Calculated properties

ordered MgS0.5Se0.5 in #31; DFT-PBEsol; V/N: 24.2 A^3/atom
ordered Ge0.5625Si0.4375 in #6, (100) plane strained biaxially by -1.2%; GFN1-xTB (tight binding); V/N: 22.9 A^3/atom
C4GePb5 in #156, 3 GPa; DFT-PBEsol; V/N: 19.9 A^3/atom
HfO6Si2 in #5; DFT-PBE; V/N: 16.2 A^3/atom